## Si(110):H (one H per top Si atom) after 7.2 nm⁻² of the H is displaced by F, removal of one surface atom as SiF(g), 1.25 nm² slab cell
RPBE//r2SCAN+rVV10 results
remark: not checked against measurements; an upper bound
removal energy at the easiest site found, with any ligands taken from the surface: 4.43 eV

## initially bare Si0.5Ge0.5(100), with buckled dimers (p(2×2)), after adsorbing 3.3 F per nm², removal of one surface atom as SiF(g), 1.23 nm² slab cell
r2SCAN+rVV10 results
remark: not checked against measurements; an upper bound; one random arrangement of the alloy
removal energy at the easiest site found, with any ligands taken from the surface: 4.83 eV

## I-covered Al(110) at a coverage of 6.7 I atoms/nm², starting from the clean surface, removal of one surface atom as AlI3(g), 0.90 nm² slab cell
RPBE//r2SCAN+rVV10 results
remark: not checked against measurements; an upper bound
removal energy at the easiest site found, with any ligands taken from the surface: -0.17 eV

## hydroxylated m-HfO2(001) (7.6 bridging OH/nm²) after adsorption of 3.8 HF/nm², removal of one surface atom as H2O(g), 1.05 nm² slab cell
r2SCAN+rVV10 results
remark: not checked against measurements; an upper bound
removal energy at the easiest site found, with any ligands taken from the surface: 1.49 eV

## Cl-covered Ir(111) at a coverage of 11.8 Cl atoms/nm², starting from the clean surface, removal of one surface atom as IrCl3(g), 0.76 nm² slab cell
r2SCAN+rVV10 results
remark: not checked against measurements; a rebuilt layer, which a real surface needn't reach; an upper bound
removal energy at the easiest site found, with any ligands taken from the surface: 2.98 eV

## initially bare amorphous InGaZnO4, after replacing 0.9 O per nm² by 2 F each, removal of one surface atom as ZnF2(g), 1.16 nm² cell
HSE06//r2SCAN+rVV10 results
remark: not checked against measurements; an upper bound; one patch of a glass that a learned potential made
removal energy at the easiest site found, with any ligands taken from the surface: 4.22 eV

## hydroxylated rutile SnO2(110), with 4.7 terminal OH and 4.7 bridging OH per nm², after adsorbing 0.8 HF per nm², removal of one surface atom as H2O(g), 1.29 nm² slab cell
RPBE//r2SCAN+rVV10 results
remark: not checked against measurements; an upper bound; sensitive to the slab's thickness
removal energy at the easiest site found, with any ligands taken from the surface: 0.27 eV

## initially bare Cu(100), after adsorbing 1.0 O per nm², removal of one surface atom as CuO(g), 1.01 nm² cell
rev-vdW-DF2//r2SCAN+rVV10 results
remark: not checked against measurements; an upper bound
removal energy at the easiest site found, with any ligands taken from the surface: 5.72 eV

## initially bare InP(110), after adsorbing 2.0 HBr per nm², removal of one surface atom as InBr3(g), 1.47 nm² cell
HSE06//r2SCAN+rVV10 results
remark: not checked against measurements; an upper bound
removal energy at the easiest site found, with any ligands taken from the surface: 3.18 eV

## HF/β-Si3N4(10-10) (6.8 molecules nm⁻² adsorbed on the clean surface), removal of one surface atom as NH3(g), 1.32 nm² slab cell
r2SCAN+rVV10 results
remark: not checked against measurements; a rebuilt layer, which a real surface needn't reach; an upper bound
removal energy at the easiest site found, with any ligands taken from the surface: 0.58 eV

## AlN(10-10), initially unterminated, after 1.1 N/nm² were exchanged for 3 Cl each, removal of one surface atom as AlCl3(g), 0.93 nm² slab cell
HSE06//r2SCAN+rVV10 results
remark: not checked against measurements; an upper bound
removal energy at the easiest site found, with any ligands taken from the surface: 6.72 eV

## Cl-covered Ag(100) at a coverage of 3.0 Cl atoms/nm², starting from the clean surface, removal of one surface atom as AgCl(g), 1.33 nm² slab cell
r2SCAN+rVV10 results
remark: not checked against measurements; an upper bound
removal energy at the easiest site found, with any ligands taken from the surface: 3.76 eV

## hydroxylated β-Ga2O3(010) (5.8 terminal and 5.8 bridging OH/nm²) after adsorption of 5.8 HCl/nm², removal of one surface atom as H2O(g), 1.37 nm² slab cell
rev-vdW-DF2//r2SCAN+rVV10 results
remark: not checked against measurements; a rebuilt layer, which a real surface needn't reach; an upper bound
removal energy at the easiest site found, with any ligands taken from the surface: 0.77 eV

## initially bare W(110), after adsorbing 7.1 Cl per nm², removal of one surface atom as W(g), 0.85 nm² cell
RPBE//r2SCAN+rVV10 results
remark: not checked against measurements; an upper bound
removal energy at the easiest site found, with any ligands taken from the surface: 8.07 eV

## Cl-covered Mo(110) at a coverage of 3.6 Cl atoms/nm², starting from the clean surface, removal of one surface atom as Mo(g), 0.84 nm² slab cell
r2SCAN+rVV10 results
remark: not checked against measurements; an upper bound
removal energy at the easiest site found, with any ligands taken from the surface: 6.94 eV

## initially bare wurtzite ZnO(10-10), after adsorbing 8.9 HF per nm², removal of one surface atom as H2O(g), 1.34 nm² cell
r2SCAN+rVV10 results
remark: not checked against measurements; a rebuilt layer, which a real surface needn't reach; an upper bound
removal energy at the easiest site found, with any ligands taken from the surface: 0.87 eV